Q: What does HSE give for the (0 1 0) surface of In2HgCu2S5 [Cm] (5.9 Å slab)?
A: The ionization potential is 5.2 eV.

Task: estimate the DFT-LDA result for Pb substituting for Ti in Ti2AlN [P63/mmc] (6.25% Pb).
Answer: density of states within about 0.4 eV of the Fermi level 0.447 states/eV per atom

Q: What does GGA-PBEsol give for tantalum incorporated on the vanadium sublattice in Rh3V [Pm-3m] (sublattice concentration 1/8)?
A: The density of states within about 0.4 eV of the Fermi level is 0.710 states/eV per atom.

Task: estimate the HSE12s result for the (0 1 0) surface of SnTl2HgI4 [C2/m] (11.6 Å slab).
Answer: calculated smallest direct gap 2.338 eV

Q: What does HSE give for CsBaIrH6 [F-43m]?
A: The calculated band gap is 4.1 eV.

Q: What does r²SCAN give for a neutral tellurium vacancy (next to 1 Ca, 3 Pb and 2 Sr) in Pb2CaSrTe4 [P2/m] (32-atom supercell, elemental reference states)?
A: The formation energy is 3.2 eV.

Q: What does PET-OMat-S (machine-learned potential) give for CuCd2GaTe4 [I-42m]?
A: The volume is 32 Å³ per atom.

Q: What does r2SCAN+D3(BJ) give for a sheet of SiSbTe3 [R-3] (2 layers)?
A: The ionization potential is 4.9 eV.

Task: estimate the DFT-LDA result for a neutral arsenic vacancy (site 1 of 5) in Al6GaP2As5 [Imm2] (28-atom host supercell).
Answer: calculated widest gap near the Fermi level 0.623 eV and calculated gap between filled and empty levels 0.000 eV

Q: What does HSE give for Zn3BeS4 [P-43m]?
A: The longitudinal speed of sound in a polycrystal is 5.988 km/s, the transverse speed of sound in a polycrystal is 3.295 km/s and the elastic Debye temperature is 414.0 K.

Task: estimate the r²SCAN result for GaPd2Sc [P6_3/mmc].
Answer: lattice constant a 4.278 Å, lattice constant c 8.562 Å, density 8.016 g/cm³, mean distance to the nearest neighbour 2.643 Å and shortest distance between two atoms 2.575 Å

Task: estimate the HSEsol result for a (10-10) film of Cs2LaAgI6 (about 7 Å thick, with Cl for the outermost I).
Answer: calculated smallest direct gap 3.894 eV

Task: estimate the SevenNet-l3i5 (machine-learned potential) result for SrRuNiO6 [P312].
Answer: elastic constant C44 33.11 GPa, Poisson's ratio (Hill average) 0.325, longitudinal speed of sound in a polycrystal 5.521 km/s, transverse speed of sound in a polycrystal 2.812 km/s and elastic Debye temperature 398.6 K

Task: estimate the PET-OMat-S (machine-learned potential) result for Y substituting for Sc (5-fold site) in Sc8Ru2Al [Cm] (1 in 24).
Answer: substitution energy 0.1 eV

Task: estimate the HSE06+D3(BJ) result for Lu2CCl2 [C2/m].
Answer: calculated band gap 1.7 eV

Q: What does HSE give for the (0 1 0) surface of In5ZnLa6 [Cmmm] (16.4 Å slab) (remark: doubtful: it includes the strain energy of another functional's geometry)?
A: The surface energy is 0.8 J/m².

Task: estimate the GGA-PBEsol result for aluminum incorporated on the germanium sublattice (site 4 of 5) in SnGe5Te6 [Cm] (sublattice concentration 1/15).
Answer: substitution energy -0.1 eV

Task: estimate the r²SCAN result for Al6Ni3Co2Ru [P2/m].
Answer: density of states within about 0.4 eV of the Fermi level 0.349 states/eV per atom, spin polarisation near the Fermi level 18.86 % and largest spin moment on one atom 0.624 μB

Task: estimate the HSE result for a neutral hafnium-on-palladium antisite in Pd4ZrHf2Si4 [C2/m] (33-atom host supercell).
Answer: calculated gap between filled and empty levels 0.000 eV

Q: What does GGA-PBEsol give for the (0 1 0) surface of Zr5ScN6 [C2/m] (14.5 Å slab) (remark: doubtful)?
A: The density of states within about 0.2 eV of the Fermi level is 0.320 states/eV per atom.

Task: estimate the r²SCAN result for a neutral Ga-on-Hf antisite (next to 10 Cu, 2 Ga and 2 Hf) in Hf2Cu3Ga [Fmmm] (36-atom cell).
Answer: density of states within about 0.4 eV of the Fermi level 0.598 states/eV per atom

Q: What does HSE give for a neutral phosphorus-on-sulfur antisite (next to 2 Cu and 2 Pt) in CuPtPS2 [Cmc2_1] (30-atom supercell, elemental reference states) (remark: doubtful: it includes the strain energy of another functional's geometry)?
A: The formation energy is 1.2 eV.

Q: What does HSE give for In5CoLa [P4/mmm]?
A: The density of states within about 0.4 eV of the Fermi level is 0.342 states/eV per atom.

Q: What does GGA-PBEsol give for a nanosheet of VTiHfSe6?
A: The density of states within about 0.4 eV of the Fermi level is 0.461 states/eV per atom, the spin polarisation near the Fermi level is 44.32 % and the largest spin moment on one atom is 1.024 μB.